## tetragonal USbS (P4/nmm)
r²SCAN results
quadrupole coupling size (S): 5.05 MHz
highest NQR line (S): 2.52 MHz

## triclinic Mn3Cr2V(PO4)6 (P1)
r2SCAN+U results
mean Bader charge (Mn): 1.86 e
mean Bader charge (Cr): 2.00 e
mean Bader charge (V): 2.28 e
mean Bader charge (P): 3.89 e
mean Bader charge (O): -1.47 e

## HfBi (Cmcm)
r²SCAN results
energy of formation: -0.25 eV per atom

## cubic Ba2BiMgO6 (Fm-3m)
r²SCAN results
electrons per atom (filled shells, O 2p): 5.2
band centre from the Fermi level (filled shells, O 2p): -1.51 eV

## Y4Pt2Zn5 (P2/m)
r²SCAN results
reflectance (450 nm): 51 %
reflectance (550 nm): 53 %
reflectance (633 nm): 62 %
reflectance (650 nm): 63 %

## Y4Ag3Au2 (P-3m1)
r²SCAN results
states at the Fermi level per eV per atom of its element (Y 4d): 1.06
states at the Fermi level per eV per atom of its element (Ag 4d): 0.068
states at the Fermi level per eV per atom of its element (Au 5d): 0.068

## monoclinic LaYNBr3 (C2/m)
r2SCAN+rVV10 shifted to the HSE06 gap results
onset of direct absorption at 1 per μm: 3.54 eV
theoretical onset above band gap: 0.71 eV
onset of direct absorption at 10 per μm: 4.11 eV
direct absorption at 589 nm: 0.00 per μm
efficiency of an ideal solar cell 0.5 μm thick by direct absorption: 0.8 %

## tetragonal SrNiC (P4/nmm)
r2SCAN+rVV10 results
width of hyperbolic range: 0.00 eV
mean interband ε2 from 800 to 2500 nm: 23

## tetragonal ScZrRuAg (P4mm)
r²SCAN results
interband ε2 (0.5 eV): 31
interband ε2 (0.75 eV): 20
interband ε2 (1 eV): 23
interband ε2 (1.25 eV): 24
interband ε2 (1.5 eV): 23
interband ε2 (2 eV): 16

## CaRhSn (P-62m)
r²SCAN results
mean Bader basin volume (Ca): 13.5 Å³
mean Bader basin volume (Rh): 26.3 Å³
mean Bader basin volume (Sn): 24.5 Å³

## orthorhombic Zr6AlC4 (Cmcm)
r²SCAN results
mean Bader basin volume (Zr): 13.9 Å³
mean Bader basin volume (Al): 25.4 Å³
mean Bader basin volume (C): 15.1 Å³

## TaNb3N (P2/m)
r²SCAN results
shear modulus: 95.9 GPa
Young's modulus: 252 GPa
Poisson ratio: 0.31
density: 10.1 g/cm³
hydrostatic bulk modulus: 221 GPa
universal anisotropy index: 0.21

## orthorhombic IrS2 (Pnma)
r²SCAN results
mean electron mass: 1.40 electron masses

## orthorhombic Ti2TaPt5 (Ibam)
r²SCAN results
interband ε2 (0.5 eV): 55
interband ε2 (0.75 eV): 46
interband ε2 (1 eV): 37
interband ε2 (1.25 eV): 29
interband ε2 (1.5 eV): 25
interband ε2 (2 eV): 23

## tetragonal CaSc4Rh5 (P4/mmm)
r²SCAN results
reflectance (450 nm): 27 %
reflectance (550 nm): 51 %
reflectance (633 nm): 61 %
reflectance (650 nm): 62 %

## orthorhombic Mg2Ni2In (Immm)
r²SCAN results
reflectance (450 nm): 48 %
reflectance (550 nm): 54 %
reflectance (633 nm): 57 %
reflectance (650 nm): 57 %

## orthorhombic PdGa3 (Pnma)
r²SCAN results
volume: 16.6 Å³ per atom

## monoclinic La6As2PTe3 (C2/m)
r2SCAN+rVV10 results
nearest neighbours (La–P): 2.97 Å
nearest neighbours (La–As): 3.04 Å
nearest neighbours (La–Te): 3.26 Å

## La2Y4Ge3O2 (I4/mmm)
r²SCAN results
bulk modulus: 83 GPa

## orthorhombic Pd3BiP (Imma)
r²SCAN results
states at the Fermi level per eV per atom of its element (Pd 4d): 0.21
states at the Fermi level per eV per atom of its element (Bi 6s): 0.016
states at the Fermi level per eV per atom of its element (Bi 6p): 0.52
states at the Fermi level per eV per atom of its element (P 3p): 0.34

## triclinic C6H8Li2O4 (P-1)
r2SCAN+rVV10 results
bulk over shear modulus: 1.78
longitudinal sound speed: 4.35 km/s
transverse sound speed: 2.47 km/s
mean sound speed: 2.74 km/s
Debye temperature: 397 K
minimum lattice thermal conductivity: 1.2 W/(m K)

## triclinic Li4FeWTe2O12 (P1)
r2SCAN+U results
electron mass (at 20° from [110]): 1.1 m_e
electron mass (at 17° from c): 1.3 m_e
electron mass (at 9° from [1−10]): 4.6 m_e

## trigonal Sr3Ga3Ge2SbO14 (P321)
r²SCAN results
quadrupole coupling size (Ga): 26.6 MHz
highest NQR line (Ga): 13.3 MHz
field gradient Vzz (Ge): -6.53 ×10²¹ V/m²
field gradient's asymmetry (Ge): 0.00
quadrupole coupling size (Ge): 30.9 MHz
highest NQR line (Ge): 5.16 MHz

## monoclinic RhIr2B2 (P2_1/m)
r²SCAN results
absorption of a small sphere in water (400 to 700 nm): 14 μm²/μm³
absorption of a small sphere in water (700 to 1350 nm): 5.4 μm²/μm³